r²SCAN+rVV10 run on Ga/Ta co-doped tetragonal Hf0.5Zr0.5O2 (P42/nmc) with 12.5% Ga and 12.5% Ta on the cation sites, zero stress, one Hf12Zr12Ga4Ta4O64 special quasirandom structure (SQS) finished: Ga effective coordination number = 4.5, mean bond distance of Ga to its bonded neighbours = 1.916 Å, Hf effective coordination number = 6.4, mean bond distance of Hf to its bonded neighbours = 2.119 Å, Zr effective coordination number = 6.2, mean bond distance of Zr to its bonded neighbours = 2.127 Å
r²SCAN+rVV10 run on Hf0.5Zr0.5O2:Ga (6.25 cat%) in the monoclinic P21/c phase with compensating V_O on 1.56% of sites, coherent with the (001) plane of the polar phase at +2% biaxial strain, in its own most stable orientation, one SQS supercell (Hf15Zr15Ga2O63) finished: Ga effective coordination number = 5.0, mean bond distance of Ga to its bonded neighbours = 1.976 Å, Hf effective coordination number = 6.6, mean bond distance of Hf to its bonded neighbours = 2.122 Å, Zr effective coordination number = 6.5, mean bond distance of Zr to its bonded neighbours = 2.129 Å
r²SCAN+rVV10 run on wurtzite GaN with La on 16.7% of the cation sites, (0001) film at +3% biaxial strain, one quasi-random Ga40La8N48 cell finished: Ga effective coordination number = 3.9, mean bond distance of Ga to its bonded neighbours = 1.991 Å, La effective coordination number = 4.2, mean bond distance of La to its bonded neighbours = 2.383 Å, N effective coordination number = 3.5, mean bond distance of N to its bonded neighbours = 2.006 Å
r²SCAN+rVV10 run on layered hexagonal GaN with buckling suppressed by constraint, lattice-matched in plane to wurtzite (0001), biaxially strained by +1% finished: Ga effective coordination number = 3.1, mean bond distance of Ga to its bonded neighbours = 1.857 Å, N effective coordination number = 3.1, mean bond distance of N to its bonded neighbours = 1.857 Å
r²SCAN+rVV10 run on Y-substituted GaN in the layered hexagonal phase, kept flat, with Y at 16.7% cation-site occupancy, film constrained in plane to the (0001) net of the wurtzite phase, equibiaxial strain +3%, alloy modeled by one Ga40Y8N48 SQS finished: Ga effective coordination number = 3.4, mean bond distance of Ga to its bonded neighbours = 1.934 Å, Y effective coordination number = 4.5, mean bond distance of Y to its bonded neighbours = 2.227 Å, N effective coordination number = 3.2, mean bond distance of N to its bonded neighbours = 1.956 Å
r²SCAN+rVV10 run on B-substituted GaN in the layered hexagonal phase, kept flat, with B at 4.17% cation-site occupancy, film constrained in plane to the (0001) net of the wurtzite phase, equibiaxial strain +1%, alloy modeled by one Ga46B2N48 SQS finished: Ga effective coordination number = 3.2, mean bond distance of Ga to its bonded neighbours = 1.869 Å, B effective coordination number = 3.0, mean bond distance of B to its bonded neighbours = 1.495 Å, N effective coordination number = 2.9, mean bond distance of N to its bonded neighbours = 1.823 Å
r²SCAN+rVV10 run on Zn and Si co-doped wurtzite GaN (4.17% and 4.17% of cation sites, respectively), zero stress, one Ga44Zn2Si2N48 special quasirandom structure (SQS) finished: Ga effective coordination number = 4.0, mean bond distance of Ga to its bonded neighbours = 1.942 Å, Zn effective coordination number = 4.0, mean bond distance of Zn to its bonded neighbours = 2.015 Å, Si effective coordination number = 4.0, mean bond distance of Si to its bonded neighbours = 1.776 Å
r²SCAN+rVV10 run on Sc-substituted GaN in the zinc blende structure, with a Sc cation site fraction of 58.3%, zero stress, one Sc28Ga20N48 special quasirandom structure (SQS) finished: Ga effective coordination number = 4.0, mean bond distance of Ga to its bonded neighbours = 1.977 Å, Sc effective coordination number = 4.0, mean bond distance of Sc to its bonded neighbours = 2.085 Å, N effective coordination number = 3.9, mean bond distance of N to its bonded neighbours = 2.033 Å
r²SCAN+rVV10 run on Er-substituted GaN in the layered hexagonal phase, kept flat, with Er at 4.17% cation-site occupancy, zero stress, one Ga46Er2N48 special quasirandom structure (SQS) finished: Ga effective coordination number = 3.5, mean bond distance of Ga to its bonded neighbours = 1.944 Å, Er effective coordination number = 4.5, mean bond distance of Er to its bonded neighbours = 2.198 Å, N effective coordination number = 3.5, mean bond distance of N to its bonded neighbours = 1.949 Å
r²SCAN+rVV10 run on layered hexagonal (held flat) GaN with Gd on 16.7% of the cation sites, clamped to the wurtzite phase's (0001) plane at +1% biaxial strain, one quasi-random Ga40Gd8N48 cell finished: Ga effective coordination number = 3.2, mean bond distance of Ga to its bonded neighbours = 1.887 Å, Gd effective coordination number = 4.2, mean bond distance of Gd to its bonded neighbours = 2.232 Å, N effective coordination number = 2.9, mean bond distance of N to its bonded neighbours = 1.901 Å
r²SCAN+rVV10 run on wurtzite GaN with Mg on 16.7% of the cation sites and Hf on 16.7% of the cation sites, stress-free, one quasi-random Ga32Mg8Hf8N48 cell finished: Ga effective coordination number = 3.9, mean bond distance of Ga to its bonded neighbours = 1.955 Å, Mg effective coordination number = 4.0, mean bond distance of Mg to its bonded neighbours = 2.063 Å, Hf effective coordination number = 4.0, mean bond distance of Hf to its bonded neighbours = 2.042 Å
r²SCAN+rVV10 run on wurtzite GaN with Be on 16.7% of the cation sites and Sn on 16.7% of the cation sites, stress-free, one quasi-random Ga32Be8Sn8N48 cell finished: Ga effective coordination number = 4.0, mean bond distance of Ga to its bonded neighbours = 1.947 Å, Be effective coordination number = 3.9, mean bond distance of Be to its bonded neighbours = 1.816 Å, Sn effective coordination number = 4.0, mean bond distance of Sn to its bonded neighbours = 2.045 Å